sulvanite Cu3NbTe4 (space group P-43m), temperature: 600, bands: hse06, carriers: holes, doping: 19 by phonons at Γ and the response to a field (r2SCAN) => relative permittivity εr (static, AMSET input) 9.3, effective polar optical phonon energy 17 meV
CoFeSi (space group No. 62), j: 1.2, double counting: fixed, bands: r2scan, kelvin: 600 by r2SCAN+DMFT at 600 K with J = 1.2 eV and a fixed double counting, paramagnetic, with an assumed rate for phonons => DMFT-calculated dc resistivity in the PM phase at 600 K 140 uOhm cm, S(600 K) from paramagnetic DMFT 1 μV/K